Crystal, Symmetry, Case, Functional, Remark, Electron affinity [eV]
ordered KCl0.5Br0.5, R-3m, "(11-20) face, 4.4 Å thick", LDA, -, 1.77
MoSSe, P6_3mc, "2D form, layer count 2", LDA, doubtful, 3.89
3R-MoSe2, R3m, "sheet, 2 layers", r2SCAN+D3(BJ), doubtful, 3.98
ordered Ga0.2Al0.8Sb, R3m, "(11-20) face, 6.5 Å thick", r²SCAN, -, 4.80
GaSe (gallium selenide), -, 2D form, HSE06@PBE, -, 3.37
AlIn2PAs2, Cm, "(010) face, 4.2 Å thick", RPBE+D3, -, 3.43
ordered ZnS0.5Se0.5, R3m, "(11-20) face, 7.8 Å thick", GGA-PBE, -, 3.51
ordered Mg0.5Zn0.5O, P4/mmm, "(110) face, 6.4 Å thick", PBE+D3, -, 3.33
BiSbSe2Te, R3m, "2D form, layer count 3", PBE+D3(BJ), -, 4.76
ZnBeSTe, R3m, "(11-20) face, 3.9 Å thick", HSE06@PBE, -, 2.50
GaAlPSb, R3m, "(11-20) surface, 8.3 Å film", r²SCAN, -, 4.05
vacancy-ordered double perovskite Rb2PdCl6, Fm-3m, "(111) surface, 17.1 Å film", SCAN, -, 5.43
BiSbTe3, -, 2D form, PBE+D3(BJ), -, 4.24
3R-WS2, R3m, "sheet, 2 layers", rev-vdW-DF2, doubtful, 4.13
Al4P2AsSb, R3m, "(11-20) face, 8.1 Å thick", revPBE, -, 3.97
tetragonal germania, -, "(001) face, 5.8 Å thick", HSE06@PBE, -, 5.53